Calculated properties

the H-decorated V_O near the interface between the (001) face of monoclinic HfO2 and amorphous SiO2 (distance to interface 1 = 1.5 Å, in m-HfO2) was studied in DFT (r2SCAN) (remark: one site in one model; a metastable level in HSE06; the defect moves or rebonds away from this site; includes a wider rearrangement of the stack; the same calculation in HSE06 missed its lab check), where its transition level above valence band of monoclinic HfO2 (0/-1) equals 3.78 eV.